Crystal & Space group & experiment & Theory & Result \\
\hline
BeB2O4 & I-4, No. 82 & - & DFT-HSE06 & calculated minimum direct band gap 9.01 eV; volumetric mass density 3.26 g/cc \\
gallium sulfide Ga2S3 & P6_3cm, No. 185 & Ga2S3 (Cc): band gap = 3.2 eV & DFT-HSE06 & calculated minimum direct band gap 3.55 eV \\